Calculated properties

Calculations on Ba6Pd2Si (space group P-62m) (wavelength: 633, thickness: 10) with DFT-PBEsol yield a mean absorption of a small sphere in water from 700 to 1350 nm of 7.3 μm² per μm³ and a mean ε2 of the transitions between bands from 800 to 2500 nm of 21.8.

With DFT-r2SCAN, we obtain for LiZrCu4 (space group F-43m) a mean absorption of a small sphere in water from 700 to 1350 nm of 3.9 μm² per μm³ and a mean absorption of a small sphere in water from 400 to 700 nm of 19.4 μm² per μm³.

Calculations on MgNiIn2 (space group Cmcm) with DFT-r2SCAN yield a mean absorption of a small sphere in water from 700 to 1350 nm of 5.5 μm² per μm³ and a mean absorption of a small sphere in water from 400 to 700 nm of 11.6 μm² per μm³.

With DFT-r2SCAN, we obtain for Lu2Pd2In (space group P4/mbm) a mean absorption of a small sphere in water from 700 to 1350 nm of 5.2 μm² per μm³ and a mean absorption of a small sphere in water from 400 to 700 nm of 21.5 μm² per μm³.

Calculations on Ir3Pd3Pt4H2 (space group Pmm2) (wavelength: 633, thickness: 10) with DFT-PBEsol yield a mean absorption of a small sphere in water from 700 to 1350 nm of 1.8 μm² per μm³ and a mean ε2 of the transitions between bands from 800 to 2500 nm of 82.4.

Calculations on Y2Ni2Ga7Ge (space group I4mm) with DFT-r2SCAN yield a mean absorption of a small sphere in water from 700 to 1350 nm of 4.6 μm² per μm³ and a mean absorption of a small sphere in water from 400 to 700 nm of 12.0 μm² per μm³.